DFT results

crystal; space group; case; theory; remark; result
hexagonal AlN (layered, sheets fixed flat) with an average B cation-site occupancy of 25% and the dopants limited to every second layer perpendicular to c; -; Al₃₆B₁₂N₄₈ cell at its equilibrium lattice parameters; HSE06 on r2SCAN+rVV10 geometries; this method missed its lab check; computed band gap (counting any defect levels) 4.4 eV
Ca₂In intermetallic; Pnma; r²SCAN geometry, b < a < c setting; HSE06; -; "(ρ₀λ)_a, constant mean free path 34.3 ×10⁻¹⁶ Ω m²; b-axis ρ₀λ figure of merit in the constant-mean-free-path approximation 38.7 ×10⁻¹⁶ Ω m²; c-axis ρ₀λ figure of merit in the constant-mean-free-path approximation 63.2 ×10⁻¹⁶ Ω m²; resistivity times electron mean free path (same λ for all states, from the directional mean of the conductivity) 42.3 ×10⁻¹⁶ Ω m²"
β-Si₃N₄(0001) with NH₂ and NH coverages of 6.0 and 6.0 nm⁻²; -; "etch step (*N)2(*NH)Ti(NH2) + HF(g) + H2O(g) → (*N)2(*NH)TiF + H2O(g) + NH3(g) (HF replacing NH2, with H2O as the proton's relay; Ti in place of the reacting Si atom), supercell cross-section 1.50 nm²"; HSE06-D3(BJ)//r2SCAN+rVV10 with a ωB97M-V cluster correction; r2SCAN+rVV10 missed its lab check on barriers; "activation barrier relative to the adsorbed reactants 0.19 eV; transition-state energy relative to the separated reactants -0.98 eV; activation energy Ea of the reverse reaction from an intermediate 1.04 eV; overall energy barrier (largest increase from any state to a subsequent one, including desorption) 0.75 eV"
indium- and yttrium-codoped wurtzite AlN, with 4.17% and 4.17% of cation sites occupied, respectively; -; fully relaxed Al₄₄In₂Y₂N₄₈ supercell, one special quasi-random structure; HSE06; this method missed its lab check; computed band gap (counting any defect levels) 4.9 eV
V_O in Mo(110)/a-Al₂O₃/Mo(110); -; amorphous Al₂O₃ region, 3.3 Å away from the last atomic plane of the electrode at interface 2, bonded to 3×Al, 8.9×10¹³ cm⁻²; PBEsol; one site in one model; number of electrons transferred from the defect to the electrode (Bader) 0.79
gas-phase dissociative ionization e⁻ + BBr3(thf) → BBr2(thf) + Br⁺ + 2 e⁻; -; thf: tetrahydrofuran; ωB97M-V//ωB97X-D3(BJ); not checked against measurements; 0 K thermochemical limit for the reaction 15.91 eV
pristine TiN(100); -; "surface N atom (bonded to 5 Ti, and to Si of the adsorbate; 0.2 Å above the adsorbate-free surface's top heavy atom) beside reacted SiMe3Cl (split into C3H9Si (on N and Ti) and Cl (on Ti)), 0.86 nm⁻² coverage"; r2SCAN ΔSCF on r2SCAN+rVV10 geometries; "its lab check passed, but had no case like this; other products may be lower"; "binding energy Eb of the nitrogen 1s level with respect to the Fermi energy after calibration to one experimental line 397.59 eV; N 1s chemical shift referenced to the substrate's own N 1s line 0.37 eV; N 1s BE shift from the substrate line (initial-state part only) 0.07 eV; N 1s final-state shift vs. the substrate line 0.30 eV"
cyclo[CH(SiI₃)CHCHCHCH]* → cyclo[CH(SiI₂)CHCHCHCH]* + I* on Co/Si-terminated CoSi(100); -; -; harmonic transition-state theory on rev-vdW-DF2; "this method missed its lab check on barriers; a bond is so stretched that an adsorbate may be little more than its pieces; the barrier may be too low, as DFT didn't follow the whole path"; log10 of the reverse rate coefficient in s⁻¹ per surface site at 300 °C, for unit coverages of the reacting species -6.4
Cu2O(100) with 5.6 bridging OH per nm² (a model of copper's native oxide); -; reaction O-H* + Ru(PhEt)(Et-chd) → O-Ru(PhEt)(Et-chd·H)* (Ru(PhEt)(Et-chd) = (1-ethyl-1,4-cyclohexadiene)(ethylbenzene)ruthenium), 1.43 nm² cell; rev-vdW-DF2//r2SCAN+rVV10; not checked against measurements; reaction energy from the separated reactants to the adsorbed products -0.11 eV
gold; Fm3̄m; Cr replacing Au at the coherent twin interface with (111) twin plane; r²SCAN; -; "Bader charge on Cr at the site closest to the fault plane 1.02 e; nearest-neighbour distance of Cr at the site closest to the fault plane 2.885 Å; QTAIM charge of Cr at a site remote from the fault 1.03 e; nearest-neighbor distance of Cr far from the fault 2.886 Å; relaxation volume far from the fault -1.8 Å^3"
amorphous In-Ga-Zn-O (In:Ga:Zn = 1:3:2); -; "O atom (bonded to 1 In, 1 Ga and 1 Zn; 1.65 Å from the defect) at interstitial H (charge +1; as a hydroxyl; nearest metals Ga at 2.4 Å, In at 2.7 Å, In at 2.7 Å, Ga at 3.0 Å and Zn at 3.3 Å)"; LAK on r2SCAN geometries; "such values missed their lab check; a learned potential made the glass"; ¹⁷O quadrupole coupling C_Q (eQV_zz/h) -2.86 MHz
1-dimethylamino-2-methyl-2-propanol adsorbed on bare Cu(111); -; molecularly adsorbed at 1.14 per nm²; r2SCAN+rVV10; -; "surface deformation energy 0.12 eV; E(adsorbate in adsorbed geometry) − E(relaxed free adsorbate) 0.41 eV; interaction energy of adsorbate and substrate frozen in their adsorbed geometries -1.58 eV; dispersion component of the adsorption energy from the nonlocal correlation functional -0.67 eV"
magnesium- and hafnium-codoped wurtzite AlN, with 25% and 25% of cation sites occupied, respectively; -; no applied stress, one quasirandom Al₂₄Mg₁₂Hf₁₂N₄₈ supercell, lowest-energy route found for polarity inversion of 48 f.u., path unconstrained; HSE06 on r2SCAN+rVV10 geometries; not checked against measurements; polarisation switching barrier 28.7 meV per formula unit
pristine W(110); -; "reaction MoF6 → MoF6* (between the inhibitors) at a full inhibitor layer of pyridine (bound by pyridine → C5H4N* + ½ H2; 4.7 per nm²), less one molecule per cell,, simulation cell cross-section 1.48 nm²"; r2SCAN+rVV10; "not checked against measurements; other bonds change too; the inhibitors move aside, over an unknown barrier"; reaction energy from the separated reactants to the adsorbed products -3.33 eV
the reaction BH3* → BH2* + H* on Mo(110) precovered with 6.2 Br per nm²; -; 1.12 nm² cell; rev-vdW-DF2; "this method missed its lab check on clean surfaces' barriers; any barrier to entering the layer is left out"; transition-state level on the energy profile, with the gas-phase reactant as zero -2.16 eV
interstitial O in a-InGaZnO₄ cooled at a rate of 270 K ps⁻¹; -; at a site where it rests at charge 0 as a peroxide ion, with O bonded to Zn at 2.00 Å, In at 2.07 Å, Ga at 2.30 Å, and O bonded to Ga at 1.95 Å, In at 2.31 Å, In at 2.56 Å; DD-PBE0; "a learned potential made the glass; not checked against measurements, and a related check on crystals missed; a single hole may be bound too weakly; one site in one model"; "(−/0) level's depth below the conduction band minimum 1.13 eV; (−/0) level relative to the valence band maximum 2.45 eV"